DFT results

Crystal	Symmetry	Case	Theory	Remark	Result
ordered AlSb$_{0.5}$As$_{0.5}$	P-4m2, No. 115	F interstitial, an ordered alloy	DD-RSH-CAM	not converged with the cell's size; a lower state may be missing; a charge may not be stable; this method missed its lab check on levels	zero phonon line (electron capture at charge 0) 1.01 eV; relaxation energy (electron capture at charge 0) 0.21 eV; mean phonon energy (electron capture at charge 0) 39 meV; classical barrier to nonradiative capture (electron capture at charge 0) 0.74 eV; emission peak if radiative (electron capture at charge 0) 0.80 eV; emission width at 300 K (electron capture at charge 0) 0.27 eV
the gas-phase reaction Ni(PF3)4 → Ni(PF3)3 + PF3	-	-	a collision-limit estimate on PBE0-D3(BJ)	not checked against measurements	log10 of an upper bound on the high-pressure rate constant in s⁻¹ (200 °C) 3.5; log10 of an upper bound on the high-pressure rate constant in s⁻¹ (300 °C) 6.5; log10 of an upper bound on the high-pressure rate constant in s⁻¹ (400 °C) 8.5
zero-bias junction of FE Hf$_{0.5}$Zr$_{0.5}$O$_2$(001) (Pca2_1) with O-terminated RuO$_2$(100) on both sides	-	8 cation planes thick, ordered alloy, rutile RuO2 strained to fit the film, abrupt single-domain model, polarization counted from cubic fluorite, with 1/2 O added and 1/2 H added for each outermost cation at its top interface, at the top electrode	PBEsol on r2SCAN+rVV10 geometries	the same calculation in r2SCAN+rVV10 missed its lab check; sensitive to spin; includes any change in the interface's bonding	change in the electron barrier on polarization switching (pointing away from the electrode minus toward it) -0.02 eV
corundum (aluminum oxide)	-	pair made of substitutional Cl on the O site and substitutional Cl on the O site, charge +1, spin 1/2, about C1 symmetry, nucleus: Cl with 3 Al at 2.13 to 2.28 Å, part of the defect, 2.86 Å from the atom with the most spin	PBEsol on HSE06 geometries	this charge is never the stable one; the isotropic part lacks core polarization; in a test radical the isotropic part was over 25% off the all-electron value	isotropic ³⁵Cl hyperfine coupling a 5.42 MHz; axial ³⁵Cl hyperfine coupling b (A∥ = a + 2b) 0.16 MHz
ruthenium monosilicide	Pm-3m, No. 221	substitutional Li on the Si site	r2SCAN	not checked against measurements; may not be converged with the cell's size	solution energy (against bulk Li and bulk Si) -0.95 eV
bixbyite indium(III) oxide	Ia-3, No. 206	pair made of a missing In atom and substitutional Zn on the In site, on the In site with 6 O neighbours at a mean 2.18 Å and the In site with 6 O neighbours at a mean 2.19 Å, net spin 0 μB at charge -2 and 1 μB at charge -3, in a metastable form at charge -2	DD-r2SCAN	one charge is never the lowest (negative U); the pair isn't bound at some charges	transition level above valence band (-2/-3) 2.64 eV; transition level below conduction band (-2/-3) 0.88 eV
amorphous mixed oxide of indium, gallium and zinc in the atomic proportions 3:2:1	-	Ga atom (neighbours O at 1.87, 1.89 and 1.92 Å; H at 1.68 and 1.79 Å; nearest metal Ga at 3.15 Å; 1.59 Å from the defect) at an O vacancy holding two H (charge 0; as two H on metals; the missing O was bonded to 2 In and 2 Ga; nearest metals Ga at 1.6 Å, Ga at 1.9 Å, In at 2.9 Å, In at 3.4 Å and In at 3.5 Å)	HSE06 on r2SCAN geometries	such values missed their lab check; a learned potential made the glass; includes a lasting rearrangement of the glass	quadrupole coupling C_Q of ⁷¹Ga -9.4 MHz; field-gradient asymmetry η 0.60
wurtzite aluminum nitride	P6$_3$mc, No. 186	pair made of substitutional Mg on the Al site and substitutional C on the N site, charge -1, spin 1/2, about C3v symmetry, nucleus: N with 3 Al at 1.84 to 1.86 Å and 1 Mg at 2.01 Å, 3.34 Å from the atom with the most spin, mean of 3 alike	HSE06	-	isotropic ¹⁴N hyperfine coupling a 3.13 MHz; axial ¹⁴N hyperfine coupling b (A∥ = a + 2b) 1.31 MHz; quadrupole coupling eQVzz/h of ¹⁴N -0.55 MHz; field-gradient asymmetry η 0.40; net spin on the atom (in its Voronoi cell) 0.022 electrons; net s spin on the atom (in its PAW sphere) 0.001 electrons
rhodium aluminide	Pm-3m, No. 221	vacancy-mediated Pt diffusion, on Rh's site, paired with a vacancy of Rh, rich limits set by the pure elements or spontaneous vacancies, ignoring other compounds	PBEsol on r2SCAN geometries	the same calculation in r2SCAN missed its lab check; an upper bound; diffusion in real samples may be far faster	activation energy of diffusion with equilibrium vacancies (Rh-rich) 5.29 eV; activation energy of diffusion with equilibrium vacancies (Al-rich) 3.36 eV
rock-salt PbSe	Fm-3m	Er on Pb's site	r2SCAN+rVV10	-	Bader charge of the Er atom (defect charge +1) 1.89 e
c-boron nitride	-	pair made of a missing B atom and substitutional O on the N site, charge -1, spin 1/2, about Cs symmetry, nucleus: B with 4 N at 1.47 to 1.59 Å, 3.06 Å from the atom with the most spin, mean of 2 alike	DD-PBE0 on HSE06 geometries	-	isotropic ¹¹B hyperfine coupling a -3.63 MHz; axial ¹¹B hyperfine coupling b (A∥ = a + 2b) 0.74 MHz; quadrupole coupling eQVzz/h of ¹¹B -1.30 MHz; net spin on the atom (in its Voronoi cell) -0.002 electrons
Pmc21 MgZnO$_2$ doped with 1.3×10^21 cm^-3 Al on Mg sites (6.25% substitution)	-	ordered alloy, periodic array of neutral dopants, at the undoped r2SCAN lattice, no spin-orbit coupling	r2SCAN	the same calculation in HSE06 missed its lab check	optical effective mass along a (undoped host with as many electrons in rigid bands) 0.496 m_e; optical effective mass along b (undoped host with as many electrons in rigid bands) 0.516 m_e; optical effective mass along c (undoped host with as many electrons in rigid bands) 0.505 m_e